{"compound": "bilayer of GaSe-type Ga2SSe (S-Ga-Ga-Se from the bottom) on PtSe2 with its upper layer shifted 5/6 of the cell's long diagonal from AbC CbbC stacking", "system": "sites lettered from the bottom, anions in capitals, strained to a common lattice, AbC AccA is at 1/3", "method": "r2SCAN+rVV10", "remark": "not checked against measurements", "energy relative to AbC AccA stacking [meV per unit cell]": 47.43, "interlayer spacing between the facing atomic planes [Å]": 3.558, "electrostatic potential step (vacuum above minus below) [mV]": 290.9}
{"compound": "gaseous TaH2Cl2", "system": "name: dichlorodihydridotantalum", "method": "G0W0@ωB97X-D3(BJ)//ωB97X-D3(BJ)", "remark": "not checked against measurements", "binding energy of occupied level 1 (counted from the highest, with levels of like energy grouped) [eV]": 7.8, "binding energy of occupied level 2 (counted from the highest, with levels of like energy grouped) [eV]": 11.5, "binding energy of occupied level 3 (counted from the highest, with levels of like energy grouped) [eV]": 12.0, "binding energy of occupied level 4 (counted from the highest, with levels of like energy grouped) [eV]": 12.3, "binding energy of occupied level 5 (counted from the highest, with levels of like energy grouped) [eV]": 12.8, "binding energy of occupied level 6 (counted from the highest, with levels of like energy grouped) [eV]": 13.1}